Computed values

Q: What does hybrid DFT (HSE06) give for Hf2AlO (space group P63/mmc, No. 194)?
A: The formation energy is -1.3 eV per atom.

Task: estimate the DFT (r2SCAN) result for VCu3 (space group Pmmn, No. 59).
Answer: formation energy 0.2 eV per atom

Q: What does hybrid DFT (HSE06) give for AlB3N4 (space group Amm2, No. 38) (remark: doubtful: it includes the strain energy of another functional's geometry)?
A: The formation energy is -1.0 eV per atom.

Task: estimate the hybrid DFT (HSE06) result for Al3B5P5As3 (space group P3m1) (remark: doubtful: it includes the strain energy of another functional's geometry).
Answer: formation energy -0.2 eV per atom

Task: estimate the vdW-DF3-opt2 result for La2SbTe (space group Cmme, No. 67).
Answer: formation energy -1.5 eV per atom

Q: What does DFT (PBEsol) give for ScS4 (space group P4/mcc, No. 124)?
A: The formation energy is -0.9 eV per atom.

Task: estimate the DFT (r2SCAN) result for Mo4IrRhCu2 (space group P4/mmm).
Answer: formation energy 0.1 eV per atom

Task: estimate the DFT (PBEsol) result for C4H12I6O4Ta2 (space group P-1) (remark: doubtful: it includes the strain energy of another functional's geometry).
Answer: formation energy -0.7 eV per atom